Simulation summary

DFT-PBEsol gives Fe₈Ag [I4/mmm] a net magnetic moment μ of 2.17 Bohr magnetons per atom.
MVS predicts that USSe [Pnma] (remark: doubtful: the run may have ended in a false, metastable or unconverged electronic or spin state) has a density of states within about 0.4 eV of the Fermi energy of 0.278 states/eV per atom, a spin polarization near the Fermi level of 81.52 % and a max. atomic spin moment ms of 2.105 μ_B.